At the r²SCAN+rVV10 on r²SCAN geometries level, an extra iridium atom in a borosilicate glass with four B to 15 Si atoms (Fermi level at mid-gap) (remark: not checked against measurements; the glass is a bond-switching model) shows an energetically favoured charge state of 0.00 e.